[r2SCAN+U] RbVF₄ (P4/mmm): volumetric mass density = 3.61 g cm⁻³, energy relative to the most stable decomposition products = 28 meV atom⁻¹
[PBE] KCuMnF₆ (P4̄2₁m): E_f = -2.2 eV per atom
[r2SCAN+rVV10] beta-silver telluride: rigidity modulus = 16 GPa, Young's modulus E = 41 GPa
[r2SCAN+U] Rb2Fe(SO4)F2 (P-1): mean atomic volume = 18 A^3/atom
[PBE] Ti2NiAs2 (P63/mmc): E_f = -0.8 eV per atom
[r2SCAN] Ca₄FeSe₅ (R3̄m): E_f = -1.9 eV per atom
[r2SCAN] KZnMoF₆ (Pmma): largest atom-resolved magnetic moment = 1.67 μB, saturation magnetisation μ_0M_s = 0.00 T, magnetic energy difference ΔE = E_other − E_FM (lowest-energy other order) = -110 meV per magnetic atom
[r2SCAN] Sc₅Ga₃ (R3̄m): magnetization M = 0.2 Bohr magnetons per atom
[r2SCAN] OsBe₃B₂ (Imm2): volumetric mass density = 8.48 g cm⁻³, cohesion energy = 5.52 eV per atom
[r2SCAN] BaCaZr₂O₆ (Pmc2₁): E_f = -3.6 eV per atom
[r2SCAN] Rb2ReO4 (C2/m): magnetization M = 0.0 Bohr magnetons per atom
[r2SCAN+rVV10] Sc₂InCl₅F₂ (C2/m): B_0 = 27 GPa
[r2SCAN linear response, Monte Carlo] Ti₂OI₂ (I4/mmm): Néel temperature from linear-response theory = 421 K
[r2SCAN] lithium bismuthide (Li₃Bi) (R3m): volumetric mass density = 4.82 g cm⁻³, energy relative to the most stable decomposition products = 26 meV atom⁻¹, cohesion energy = 2.36 eV per atom; vs experiment: Li3Bi (cubic, Fm-3m): density = 4.98 g/cm³
[r2SCAN+rVV10] CsCdI3 (Pnma): mean atomic volume = 41 A^3/atom
[r2SCAN+rVV10] TlZnPS₄ (I222): E_f = -0.5 eV per atom